Simulation summary

| crystal | space group | case | theory | result |
|---|---|---|---|---|
| Zr$_3$VS$_8$ (zirconium vanadium sulfide) | No. 166 | - | v2-sregTM | average DOS within approximately ±0.4 eV of the Fermi level 0.288 states/eV per atom; spin polarization near the Fermi level 81.37 %; maximum spin magnetic moment on a single atom 1.052 μB |
| intermetallic La$_3$YNi$_8$ | No. 8 | - | HSEsol | average DOS within approximately ±0.4 eV of the Fermi level 0.393 states/eV per atom |
| TiWB$_2$ (titanium tungsten boride) | No. 38 | neutral vacant boron site (site 1 of 2), 28-atom cell | optB86b-vdW | average DOS within approximately ±0.4 eV of the Fermi level 0.304 states/eV per atom |
| NbP6Ta4W | Imm2, orthorhombic | neutral Nb antisite on the Ta site (site 2 of 4), 36-atom supercell | optPBE-vdW | average DOS within approximately ±0.4 eV of the Fermi level 0.246 states/eV per atom |